Calculated properties

amorphous InGaZnO_x (In/Ga/Zn molar ratio 1/1/4), H atom (neighbours Zn at 1.65 Å (which has 3 O), Zn at 1.76 Å (3 O); nearest O at 2.75 and 2.88 Å) at an O vacancy holding two H (charge 0; as two H on metals; the missing O was bonded to 4 Zn; nearest metals Zn at 1.9 Å, Zn at 2.0 Å, Zn at 2.1 Å, Zn at 2.1 Å and Zn at 3.7 Å) / r²SCAN (remark: such values missed their lab check, which had only other elements; a learned potential made the glass; includes a lasting rearrangement of the glass) / ²H quadrupolar coupling constant (C_Q): 0.070 MHz / ηQ: 0.18
amorphous In-Ga-Zn oxide (In:Ga:Zn = 4:1:1), O atom (bonded to 1 In, 2 Ga and 1 Zn at 1.90 to 2.33 Å), defect-free, quenched sample 2 / LAK on r2SCAN geometries (remark: such values missed their lab check; a learned potential made the glass) / ¹⁷O NMR quadrupolar coupling parameter C_Q: 3.42 MHz
polar orthorhombic (Pca21) HfO2 with N on 1.56% of the anion sites and F on 1.56% of the anion sites, stress-free, Hf32O62NF cell, single domain, axis 1 the long one and 3 along the polarization as counted from fluorite / r2SCAN+rVV10 (remark: not checked against measurements) / C44: 97 GPa / C55: 98 GPa / C66: 139 GPa
Ni-doped polar orthorhombic ZrO2 (Pca2₁) with Ni on 3.12% of cation sites and charge-compensating vacancies on 1.56% of O sites, mechanically free, single Zr31NiO63 SQS, monodomain, long axis as 1, polarization as 3, sign of P taken from the fluorite reference / PBEsol (remark: not checked against measurements) / 33 component of the piezoelectric strain tensor d: -2.1 pm/V / 31 component of the piezoelectric strain tensor d: -2.0 pm/V / 32 component of the piezoelectric strain tensor d: -3.0 pm/V / 15 component of the piezoelectric strain tensor d: -2.8 pm/V / 24 component of the piezoelectric strain tensor d: 9.8 pm/V / effective thin-film piezoelectric constant d33,f, clamped in plane, along c: -3.81 pm/V
amorphous In-Ga-Zn oxide (In:Ga:Zn = 2:1:1), Ga atom (bonded to 4 O; 3.48 Å from the defect) (the lower in coupling of 2 such) at interstitial H (charge +1; as a hydroxyl; nearest metals Zn at 2.3 Å, Zn at 2.3 Å, In at 2.6 Å, Ga at 2.8 Å and In at 3.0 Å) / HSE06 on r2SCAN geometries (remark: such values missed their lab check; a learned potential made the glass; the sign means little, as η is near 1) / ⁷¹Ga NMR quadrupolar coupling parameter C_Q: -18.4 MHz
the gas-phase dissociation LaMe3⁻ → LaMe2 + CH3⁻ / ωB97M-V//ωB97X-D3(BJ) (remark: not checked against measurements) / dissociation energy (T = 0 K): 3.35 eV
InAs (F-43m) with C replacing 1.56% of the As atoms (2.8×10²⁰ cm⁻³), without spin-orbit coupling, r2SCAN+rVV10 cell size and shape kept as before doping, periodically spaced neutral dopants / TASK on r2SCAN geometries (remark: not checked against measurements) / rms hole–impurity matrix element times supercell volume at momentum transfer 0.45 Å⁻¹, 0.17 eV from the band edge: 13 eV Å³
diamond cubic Si (Fd-3m, no. 227), O-In pair (O_i–In_Si), charge 0, spin 1/2, about Cs symmetry, nucleus: Si with 3 Si at 2.32 to 2.35 Å and 1 In at 2.53 Å, 3.79 Å from the atom with the most spin / HSE06 / spin density integrated over the atom's Voronoi cell: 0.131 electrons / s-orbital spin population in the atom's PAW sphere: 0.006 electrons / atomic p spin population ρp (PAW sphere): 0.051 electrons / atomic d spin population ρd (PAW sphere): 0.002 electrons